Crystal, Space group, Case, Functional, Remark, Result
tetragonal O1 Se1 Zn2 (101) surface, No. 122, "outermost layer a half layer of Zn, subsurface Se, from the bulk band edges", HSE06, -, E_vac − E_CBM 4.60 eV
tetragonal C8 N8 Ni2 W1 (112) surface, No. 140, "outermost layer C₂N₂, subsurface Ni₂W₂, from the bulk band edges", r²SCAN, -, E_vac − E_CBM 3.75 eV
trigonal K₂GeF₆, -, S dopant on a F site (S_{F}), r²SCAN with HSE06 band edges, further charges may be stable, emission linewidth at 300 K for hole capture by the -1 charge state 0.69 eV
orthorhombic CaAgSb (calcium silver antimonide), No. 62, "(101) facet, outermost layer Sb, subsurface Ca, from the bulk band edges", r²SCAN, -, ionization energy 3.01 eV
polar orthorhombic HfO₂, No. 29, "diffusion of the Y_{Hf}-V_{Hf} complex, -5 charge state", HSE06, "The r2SCAN search in the smaller supercell gave a path whose top lies 0.7 eV above this path's highest saddle in that same cell; The guest and the vacancy have formal charges of one sign, so they may repel, and be kept together only by the definition", migration barrier E_m in the [0 0 1] direction 2.44 eV; highest TS energy among impurity hops 2.34 eV
monoclinic C₁₂H₁₀CdN₂O₈, No. 13, "Cd vacancy (V_{Cd}), reservoirs: phases into which the host would decompose", r²SCAN+rVV10 with HSE06 band edges, further charges may be stable, "E_f(q = -2, E_F = E_VBM) 8.42 eV"
Zn4Te3Se, P-43m, Te on Zn's site, r²SCAN+rVV10 with HSE06 band edges, -, (2+/+) thermodynamic transition level above the valence band edge 0.28 eV; (2+/+) thermodynamic transition level below the conduction band edge 1.80 eV; (+/0) thermodynamic transition level above the valence band edge 0.47 eV; (+/0) thermodynamic transition level below the conduction band edge 1.62 eV; (0/−) thermodynamic transition level above the valence band edge 1.32 eV; (0/−) thermodynamic transition level below the conduction band edge 0.76 eV
Ruddlesden-Popper Ba2ZrO4, I4/mmm, -, r²SCAN with HSE06 band edges, -, p-type limit of E_F − E_V 0.81 eV; n-type Fermi-level limit below the conduction band edge -0.48 eV
Na2MgAlF7, Imma, "F migration by the vacancy mechanism, charge: -1, path: the easiest", r²SCAN on a learned potential's paths, -, migration energy 0.40 eV
GeAs2-type SiP₂, -, "S dopant on a P site (S_{P}), Wyckoff position 4h (0.04, 0.88, 0.5), at the chemical potential limit most favourable to the defect", r²SCAN+rVV10 with HSE06 band edges, -, defect formation energy with E_F halfway between the VBM and CBM 0.90 eV
Nd4Ni3O8, I4/mmm, "(105) surface, ending in O over NiO and Nd, from the bulk band edges", r²SCAN+U, 4f levels left out, ionization energy 4.60 eV
B3 AlAs, -, vanadium dopant on an Al site, r²SCAN with HSE06 band edges, -, "zero-phonon energy for hole capture at a centre of charge -1 1.84 eV; relaxation energy E_rel (hole capture, initial charge -1) 0.17 eV; average phonon energy ⟨ħω⟩ for hole trapping at a defect of charge -1 33 meV; HR factor S, lower limit (h⁺ capture, charge state -1) 5.2; crossing-point barrier for nonradiative multiphonon hole capture by the center in charge state -1 4.01 eV; luminescence band maximum for radiative capture of a hole by the defect with charge -1 1.67 eV"